Simulation summary

* WRh9Ga2 [P4/mmm]: DFT (r2SCAN) unscreened Drude plasma energy 4.45 eV, lowest of the three principal unscreened plasma energies 3.47 eV, lowest volume plasmon energy E_p 21.85 eV, quasi-static Q_LSPR (−ε_1/ε_2) at 633 nm 0.04, α_s (opaque sample) 32 %, T_lum (film thickness 10 nm) 11 %
* LuAg2 [I4/mmm, No. 139]: DFT (r2SCAN) unscreened Drude plasma energy 5.02 eV, lowest of the three principal unscreened plasma energies 4.79 eV, lowest volume plasmon energy E_p 10.98 eV, α_s (opaque sample) 47 %, T_lum (film thickness 10 nm) 32 %, hyperbolic spectral bandwidth Δ(ħω) 0.00 eV
* La2Mg [I4/mmm, No. 139]: DFT (r2SCAN) unscreened Drude plasma energy 3.49 eV, lowest volume plasmon energy E_p 10.33 eV, quasi-static Q_LSPR (−ε_1/ε_2) at 633 nm 0.36, α_s (opaque sample) 36 %, T_lum (film thickness 10 nm) 23 %, hyperbolic spectral bandwidth Δ(ħω) 0.00 eV
* Li3Pd4Ga2 [P-3m1, No. 164]: DFT (r2SCAN) unscreened Drude plasma energy 6.07 eV, lowest of the three principal unscreened plasma energies 5.31 eV, quasi-static Q_LSPR (−ε_1/ε_2) at 633 nm 1.1, α_s (opaque sample) 30 %, T_lum (film thickness 10 nm) 39 %, hyperbolic spectral bandwidth Δ(ħω) 0.00 eV
* D019 Fe3Ge [P6_3/mmc, No. 194]: DFT (r2SCAN) unscreened Drude plasma energy 4.96 eV, lowest of the three principal unscreened plasma energies 4.61 eV, lowest volume plasmon energy E_p 18.62 eV, α_s (opaque sample) 40 %, T_lum (film thickness 10 nm) 21 %, hyperbolic spectral bandwidth Δ(ħω) 0.00 eV
* Sr2AgAu3Ge4 [P-4m2, No. 115]: DFT (r2SCAN) unscreened Drude plasma energy 4.93 eV, lowest of the three principal unscreened plasma energies 4.23 eV, lowest volume plasmon energy E_p 12.80 eV, quasi-static Q_LSPR (−ε_1/ε_2) at 633 nm 0.71, α_s (opaque sample) 37 %, T_lum (film thickness 10 nm) 44 %
* CaLaPd4Ga2 [P-6m2]: DFT (r2SCAN) unscreened Drude plasma energy 5.15 eV, lowest of the three principal unscreened plasma energies 4.13 eV, lowest volume plasmon energy E_p 11.15 eV, quasi-static Q_LSPR (−ε_1/ε_2) at 633 nm 0.62, α_s (opaque sample) 37 %, T_lum (film thickness 10 nm) 45 %
* Cu2MgAlTe4 [I-42m, No. 121]: r2SCAN+rVV10 unscreened Drude plasma energy 2.69 eV, lowest of the three principal unscreened plasma energies 2.41 eV, lowest volume plasmon energy E_p 1.34 eV, above-plasmon transparency window width 1.48 eV, α_s (opaque sample) 72 %, T_lum (film thickness 10 nm) 88 %
* Au4Zn2Ga [Cmcm, No. 63]: DFT (r2SCAN) unscreened Drude plasma energy 7.65 eV, lowest of the three principal unscreened plasma energies 6.11 eV, lowest volume plasmon energy E_p 11.57 eV, quasi-static Q_LSPR (−ε_1/ε_2) at 633 nm 1.0, α_s (opaque sample) 22 %, T_lum (film thickness 10 nm) 21 %
* YCo4Zn [F-43m, No. 216]: DFT (r2SCAN) unscreened Drude plasma energy 4.13 eV, lowest volume plasmon energy E_p 14.63 eV, quasi-static Q_LSPR (−ε_1/ε_2) at 633 nm 0.49, α_s (opaque sample) 36 %, T_lum (film thickness 10 nm) 24 %, avg. Im ε_inter for λ from 800 to 2500 nm 50
* InSn4Te5 [Immm, No. 71]: r2SCAN+rVV10 unscreened Drude plasma energy 2.80 eV, lowest of the three principal unscreened plasma energies 2.68 eV, lowest volume plasmon energy E_p 14.58 eV, quasi-static Q_LSPR (−ε_1/ε_2) at 633 nm 0.46, α_s (opaque sample) 35 %, T_lum (film thickness 10 nm) 13 %
* Ca5Mg2Zn2Ga [P4/mbm]: DFT (r2SCAN) unscreened Drude plasma energy 3.59 eV, lowest of the three principal unscreened plasma energies 3.13 eV, lowest volume plasmon energy E_p 10.32 eV, quasi-static Q_LSPR (−ε_1/ε_2) at 633 nm 0.95, α_s (opaque sample) 30 %, T_lum (film thickness 10 nm) 41 %
* LaNiRuSi2 [I-4m2]: DFT (r2SCAN) unscreened Drude plasma energy 4.07 eV, lowest of the three principal unscreened plasma energies 3.42 eV, lowest volume plasmon energy E_p 15.44 eV, α_s (opaque sample) 47 %, T_lum (film thickness 10 nm) 28 %, hyperbolic spectral bandwidth Δ(ħω) 0.00 eV
* Sr2Zn3Ga5 [P-4m2, No. 115]: DFT (r2SCAN) unscreened Drude plasma energy 5.57 eV, lowest of the three principal unscreened plasma energies 4.06 eV, lowest volume plasmon energy E_p 12.35 eV, quasi-static Q_LSPR (−ε_1/ε_2) at 633 nm 0.29, α_s (opaque sample) 36 %, T_lum (film thickness 10 nm) 22 %
* ZrNbO4 [I4_1md, No. 109]: DFT (r2SCAN) unscreened Drude plasma energy 1.53 eV, lowest of the three principal unscreened plasma energies 1.44 eV, lowest volume plasmon energy E_p 14.44 eV, α_s (opaque sample) 73 %, T_lum (film thickness 10 nm) 87 %, hyperbolic spectral bandwidth Δ(ħω) 0.00 eV
* BaLaPt2 [R-3m, No. 166]: DFT (r2SCAN) unscreened Drude plasma energy 4.26 eV, lowest of the three principal unscreened plasma energies 4.18 eV, lowest volume plasmon energy E_p 1.06 eV, interband transition threshold 0.38 eV, above-plasmon transparency window width 0.00 eV, α_s (opaque sample) 57 %
* Ag3GaAl [Cmcm, No. 63]: DFT (r2SCAN) unscreened Drude plasma energy 6.34 eV, lowest of the three principal unscreened plasma energies 5.37 eV, lowest volume plasmon energy E_p 11.47 eV, quasi-static Q_LSPR (−ε_1/ε_2) at 633 nm 0.97, α_s (opaque sample) 24 %, T_lum (film thickness 10 nm) 20 %
* Hf2C [Pnma, No. 62]: DFT (r2SCAN) unscreened Drude plasma energy 3.33 eV, lowest of the three principal unscreened plasma energies 2.67 eV, lowest volume plasmon energy E_p 18.43 eV, α_s (opaque sample) 52 %, T_lum (film thickness 10 nm) 42 %, hyperbolic spectral bandwidth Δ(ħω) 0.00 eV
* Pt3Ga2 [P6_3/mmc, No. 194]: DFT (r2SCAN) unscreened Drude plasma energy 2.45 eV, lowest of the three principal unscreened plasma energies 2.37 eV, lowest volume plasmon energy E_p 13.18 eV, α_s (opaque sample) 44 %, T_lum (film thickness 10 nm) 18 %, hyperbolic spectral bandwidth Δ(ħω) 0.00 eV
* Cu2MgGaS4 [I-42m]: DFT (r2SCAN) unscreened Drude plasma energy 2.29 eV, lowest of the three principal unscreened plasma energies 1.77 eV, lowest volume plasmon energy E_p 1.36 eV, above-plasmon transparency window width 0.38 eV, α_s (opaque sample) 74 %, T_lum (film thickness 10 nm) 93 %
* Ba2MgGa4Sn3 [P-4m2, No. 115]: DFT (r2SCAN) unscreened Drude plasma energy 4.14 eV, lowest of the three principal unscreened plasma energies 1.18 eV, lowest volume plasmon energy E_p 11.58 eV, quasi-static Q_LSPR (−ε_1/ε_2) at 633 nm 0.01, α_s (opaque sample) 39 %, T_lum (film thickness 10 nm) 19 %
* Cu2MgMnS4 [I-42m, No. 121]: DFT (r2SCAN) unscreened Drude plasma energy 2.02 eV, lowest of the three principal unscreened plasma energies 1.91 eV, lowest volume plasmon energy E_p 1.63 eV, above-plasmon transparency window width 0.00 eV, α_s (opaque sample) 63 %, T_lum (film thickness 10 nm) 87 %
* TaPtGa [P63/mmc]: DFT (r2SCAN) unscreened Drude plasma energy 5.46 eV, lowest of the three principal unscreened plasma energies 3.96 eV, lowest volume plasmon energy E_p 18.24 eV, quasi-static Q_LSPR (−ε_1/ε_2) at 633 nm 0.07, α_s (opaque sample) 41 %, T_lum (film thickness 10 nm) 27 %
* Sr2AgZn3Ge4 [P-4m2, No. 115]: DFT (r2SCAN) unscreened Drude plasma energy 4.16 eV, lowest of the three principal unscreened plasma energies 3.05 eV, lowest volume plasmon energy E_p 13.44 eV, α_s (opaque sample) 42 %, T_lum (film thickness 10 nm) 28 %, hyperbolic spectral bandwidth Δ(ħω) 0.31 eV
* full-Heusler Ru2TiGa: DFT (r2SCAN) unscreened Drude plasma energy 4.64 eV, lowest volume plasmon energy E_p 10.23 eV, α_s (opaque sample) 47 %, T_lum (film thickness 10 nm) 17 %, avg. Im ε_inter for λ from 800 to 2500 nm 14
* Y5SbSe4 [Immm]: r2SCAN+rVV10 unscreened Drude plasma energy 5.18 eV, lowest of the three principal unscreened plasma energies 4.48 eV, lowest volume plasmon energy E_p 16.78 eV, quasi-static Q_LSPR (−ε_1/ε_2) at 633 nm 0.66, α_s (opaque sample) 42 %, T_lum (film thickness 10 nm) 76 %
* LaPd2In3 [P6/mmm, No. 191]: DFT (r2SCAN) unscreened Drude plasma energy 5.58 eV, lowest of the three principal unscreened plasma energies 5.18 eV, lowest volume plasmon energy E_p 11.56 eV, quasi-static Q_LSPR (−ε_1/ε_2) at 633 nm 0.61, α_s (opaque sample) 41 %, T_lum (film thickness 10 nm) 40 %
* Y3RhIr2In2Ge [Amm2, No. 38]: DFT (r2SCAN) unscreened Drude plasma energy 3.24 eV, lowest of the three principal unscreened plasma energies 2.52 eV, lowest volume plasmon energy E_p 14.07 eV, quasi-static Q_LSPR (−ε_1/ε_2) at 633 nm 0.02, α_s (opaque sample) 43 %, T_lum (film thickness 10 nm) 29 %
* Zr3Ti2TaN6 [C2/m]: DFT (r2SCAN) unscreened Drude plasma energy 7.61 eV, lowest of the three principal unscreened plasma energies 7.45 eV, lowest volume plasmon energy E_p 3.34 eV, above-plasmon transparency window width 0.00 eV, quasi-static Q_LSPR (−ε_1/ε_2) at 633 nm 3.7, α_s (opaque sample) 16 %
* Sc4ZrRh5 [P4/mmm, No. 123]: DFT (r2SCAN) unscreened Drude plasma energy 4.27 eV, lowest of the three principal unscreened plasma energies 4.02 eV, lowest volume plasmon energy E_p 10.91 eV, quasi-static Q_LSPR (−ε_1/ε_2) at 633 nm 0.39, α_s (opaque sample) 42 %, T_lum (film thickness 10 nm) 43 %
* CdIn5Ga4 [P4/mmm, No. 123]: DFT (r2SCAN) unscreened Drude plasma energy 9.57 eV, lowest of the three principal unscreened plasma energies 9.08 eV, quasi-static Q_LSPR (−ε_1/ε_2) at 633 nm 2.6, α_s (opaque sample) 9 %, T_lum (film thickness 10 nm) 12 %, avg. Im ε_inter for λ from 800 to 2500 nm 59
* CaLa2Ag9 [R-3m, No. 166]: DFT (r2SCAN) unscreened Drude plasma energy 3.20 eV, lowest of the three principal unscreened plasma energies 2.65 eV, lowest volume plasmon energy E_p 9.00 eV, quasi-static Q_LSPR (−ε_1/ε_2) at 633 nm 1.0, α_s (opaque sample) 29 %, T_lum (film thickness 10 nm) 35 %